Simulation summary

Q: What does r2SCAN meta-GGA give for WIn$_5$AlO$_{12}$ (P1)?
A: The mean bond length at the In site for 6-fold coordination is 2.198 Å.

Q: What does DFT (PBE) give for GaIn$_2$Sc$_3$N$_6$ (C2)?
A: The mean bond length at the In site for 6-fold coordination is 2.330 Å and the mean bond length at the Ga site for 6-fold coordination is 2.216 Å.

Task: estimate the DFT (PBE) result for monoclinic GaInO$_3$.
Answer: mean bond length at the In site for 6-fold coordination 2.204 Å

Q: What does DFT (PBEsol) give for InY$_3$As$_2$Br$_6$ (Fmmm)?
A: The mean bond length at the In site for 6-fold coordination is 2.846 Å.

Q: What does r2SCAN meta-GGA give for InScN$_2$ (C2/m)?
A: The mean bond length at the In site for 6-fold coordination is 2.311 Å.

Task: estimate the r2SCAN meta-GGA result for InAl$_2$Sc$_3$N$_6$ (Cm).
Answer: mean bond length at the In site for 6-fold coordination 2.288 Å and mean bond length at the Al site for 6-fold coordination 2.146 Å

Q: What does r2SCAN meta-GGA give for InAlSc$_2$Si$_4$O$_{14}$ (C2)?
A: The mean bond length at the In site for 6-fold coordination is 2.146 Å and the mean bond length at the Al site for 6-fold coordination is 1.953 Å.

Task: estimate the DFT (PBEsol) result for Sc2InN3 (C2/m).
Answer: mean bond length at the In site for 6-fold coordination 2.302 Å